Computed values

crystal	space group	theory	result
C4H5CdClN2O3	P21/c	r2SCAN+rVV10 shifted to the HSE06 gap	refractive index at long wavelengths 1.73; electronic permittivity 2.99; refractive index at 589 nm 1.76; birefringence at long wavelengths 0.223; birefringence at 589 nm 0.244; Abbe number 34
Ac3N6PaSr2	C2/m	r2SCAN shifted to the HSE06 gap	refractive index at long wavelengths 2.63; electronic permittivity 6.93; refractive index at 589 nm 2.89; birefringence at long wavelengths 0.087; birefringence at 589 nm 0.237; onset of direct absorption at 1 per μm 1.77 eV
tetragonal Br3CsPb	-	r2SCAN shifted to the HSE06 gap + spin-orbit coupling	refractive index at long wavelengths 2.13; electronic permittivity 4.55; refractive index at 589 nm 2.38; birefringence at long wavelengths 0.069; birefringence at 589 nm 0.145; onset of direct absorption at 1 per μm 1.46 eV
Cs3NdPr2Se6	C2/m	r2SCAN+rVV10 shifted to the HSE06 gap	refractive index at long wavelengths 2.28; electronic permittivity 5.22; refractive index at 589 nm 2.45; birefringence at long wavelengths 0.094; birefringence at 589 nm 0.135; Abbe number 9.2
Cs2I2ORb2	I4/mmm	r2SCAN+rVV10 shifted to the HSE06 gap	refractive index at long wavelengths 1.73; electronic permittivity 2.98; refractive index at 589 nm 1.77; birefringence at long wavelengths 0.072; birefringence at 589 nm 0.098; onset of direct absorption at 1 per μm 3.12 eV
CaF6Na2Ni	P21/c	r2SCAN+U shifted to the HSE06 gap	refractive index at long wavelengths 1.43; electronic permittivity 2.04; refractive index at 589 nm 1.44; birefringence at long wavelengths 0.003; birefringence at 589 nm 0.003; Abbe number 86
Cl14CsHf	P1	r2SCAN+rVV10 shifted to the HSE06 gap	refractive index at long wavelengths 1.95; electronic permittivity 3.81; refractive index at 589 nm 2.27; birefringence at long wavelengths 0.594; birefringence at 589 nm 1.434; onset of direct absorption at 1 per μm 1.47 eV
CeCsS2	R-3m	r2SCAN+rVV10 shifted to the HSE06 gap	refractive index at long wavelengths 2.01; electronic permittivity 4.05; refractive index at 589 nm 2.07; birefringence at long wavelengths 0.072; birefringence at 589 nm 0.086; Abbe number 20